Simulation summary

Within PET-MAD-S 1.6 (machine-learned potential), Ba3Sn5 (Cmcm, No. 63) (+3% biaxial strain parallel to (001)) is found to have an energy relative to the unstrained cell of 10.70 meV/atom and a mean in-plane stress, positive in tension of 1.501 GPa.
KScTe2 (R-3m, No. 166) was studied in MS1, where its formation energy equals -1.36 eV/atom.
WCo2Ni (I4/mmm, No. 139) (pressure: 5 GPa) was studied in PBEsol, where its magnetic moment equals 0.00 μB/atom.
Within r²SCAN+D3(BJ)-ATM, C2H4P4 (Cc) (at 3 GPa) is found to have an electron effective mass of 0.55 m_e.
C12H8AuN5O3 (C2, No. 5) was studied in r²SCAN+rVV10 (remark: doubtful: it includes the strain energy of another functional's geometry), where its formation energy equals 0.01 eV/atom.
Within r²SCAN+rVV10, ordered SnSe0.5Te0.5 (Cm, No. 8) (+1% strain along [100], no Poisson relaxation) is found to have an electron effective mass of 0.19 m_e.
GaAl6P7 (R3m, No. 160) was studied in MACE-MPA-0 (machine-learned potential), where its shear modulus (Hill average) equals 43.72 GPa, its Young's modulus (Hill average) equals 113.5 GPa, its elastic constant C11 equals 163.7 GPa, its elastic constant C12 equals 64.87 GPa, its elastic constant C13 equals 52.26 GPa and its elastic constant C33 equals 174.3 GPa.
PbBiSbB2O7 (R3, No. 146) was studied in SCAN, where its electron effective mass equals 0.60 m_e.
Within r²SCAN, MoIr2Co (Ama2, No. 40) (+3% strain along [100], no Poisson relaxation) is found to have a mean distance to the nearest neighbour of 2.644 Å, a shortest distance from Mo to its first shell of neighbours of 2.615 Å and a longest distance from Mo to its first shell of neighbours of 2.764 Å.
Within r²SCAN, Ti2Al3Co3 (R-3m, No. 166) is found to have a bulk modulus of 159 GPa.
Within PET-OMAD-S (machine-learned potential), hexagonal tungsten mononitride (P-6m2, No. 187) is found to have a formation energy of -0.29 eV/atom. In experiments on it, the formation enthalpy is -24.5 kJ/mol, or -0.127 eV/atom (δ, WC-type, 298 K).
Within rVV10, CuBiSeTe (R-3m, No. 166) is found to have a calculated smallest direct gap of 0.265 eV.
PbBi2O4 (C2/m) was studied in PBEsol, where its volume equals 18.1 Å³/atom.
SnS (P21/m) (+2% biaxial strain in the (001) plane, other dimensions held) was studied in rev-vdW-DF2, where its calculated band gap equals 0.67 eV. Experimentally, unstrained SnS (orthorhombic, Pnma) has a band gap of 1.08 eV (single crystal, 300 K, indirect, optical absorption).
Zn8S6TeSe (Pm) was studied in PET-OMAD-S (machine-learned potential), where its bulk modulus equals 69 GPa.
Within PBEsol, copper(I) oxide (P42/mnm, No. 136) is found to have a formation energy of -0.17 eV/atom. In experiments on Cu2O (cuprite, Pn-3m), the formation enthalpy is -170.7 kJ/mol (298.15 K).